DFT-r2SCAN gives W3Mn (R-3m) a D(E) averaged from about 0.2 eV below to about 0.2 eV above E_F of 0.675 states/eV per atom, an avg. Fermi velocity v_F of 4.606 10⁵ m/s, a spin polarization ratio near the Fermi energy of 48.55 % and a maximum spin magnetic moment on a single atom of 2.337 μB.
DFT-r2SCAN gives HfZrO4 (P-4m2) (+0.8% biaxial strain in the (110) plane) a calculated band gap E_g of 4.8 eV.
DFT-PBE gives Sr3Ti2SnO9 (P4/mmm) (-1.2% uniaxial strain along [100]) a V/N of 13 Å³ per atom.
DFT-PBEsol gives MgCd2Se3 (Cmc21) (on the lattice of MgCd2S3) an orientationally averaged electronic relative permittivity ε_r,∞ of 6.252 and a static refractive index n(0) averaged over directions of 2.501.
PBE+D3(BJ) predicts that WZ indium(III) phosphide has an incompressibility of 64 GPa. Experiment gives InP (cubic, F-43m) a bulk modulus of 71 GPa.
rVV10 gives ZrSnS3Se (P3m1) a formation energy per atom of -1.0 eV per atom.
MACE-MPA-0 (machine-learned potential) gives Rb2NiTe2 (Immm) (+2% uniaxial strain along [010]) (remark: without LO-TO splitting) a highest optical phonon frequency at Γ of 222 cm-1.
PET-OMAD-S (machine-learned potential) gives HfSi7C8 (Pm) a wavenumber of the lowest-lying optical phonon at the Brillouin zone centre (negative if imaginary) of 88.54 cm-1.
DFT-PBE predicts that B2 W0.5Mo0.5 (Pm-3m) (-4.5% uniaxial strain along [111], other dimensions held) has a calculated band gap E_g of 0.0 eV.
SCAN gives Ca3Zr2SnO9 (P4/mmm) (at 3 GPa) a calculated band gap E_g of 3.9 eV.
DFT-PBEsol gives half-Heusler HfCoBi (F-43m) a G_Hill of 73.72 GPa, an isotropic Young's modulus in the Voigt–Reuss–Hill (VRH) scheme of 188.0 GPa, an elastic constant C11 of 266.9 GPa, an elastic constant C12 of 75.56 GPa and an elastic constant C44 of 61.85 GPa.
SevenNet-0 (machine-learned potential) predicts that ErNbInC (P63mc) has a V/N of 18 Å³ per atom.